Simulation summary

According to r2SCAN meta-GGA, MgY2F8 (C2/m) (uniaxially strained by +3% along [010]) (remark: without LO-TO splitting) has a highest optical phonon frequency at Γ of 613 cm-1.

At the GGA-PBEsol level, BeZn3Se2STe (Cm) (remark: without LO-TO splitting) shows a highest optical phonon frequency at Γ of 480 cm-1.

At the HSE06+D3(BJ) level, BiRhCl6 (C2) (remark: without LO-TO splitting) shows a highest optical phonon frequency at Γ of 325 cm-1.

According to vdW-DF2, CsScS2 (R-3m) (remark: without LO-TO splitting) has a highest optical phonon frequency at Γ of 295 cm-1.